Q: What does DFT (r2SCAN) give for rhombohedral C6Gd (R-3m, #166)?
A: The average volume per atom is 10 Å³ per atom.

Q: What does DFT (r2SCAN) give for hexagonal Cu5Na2S5 (P-6m2, #187)?
A: The average volume per atom is 17 Å³ per atom.